InTe (Fm-3m) by LDA (remark: without LO-TO splitting) -> maximum zone-center phonon frequency (no LO-TO splitting) 93 1/cm
TiSi4C5 (I-4m2, No. 119) by r2SCAN -> formation energy from the elements -0.28 eV/atom
Hf2Y2O7 (C2/m, No. 12) by HSE06 -> formation energy from the elements -3.62 eV/atom
FeLa3Sb (P4mm, No. 99) by HSE06 -> atomic volume 28.9 Å³/atom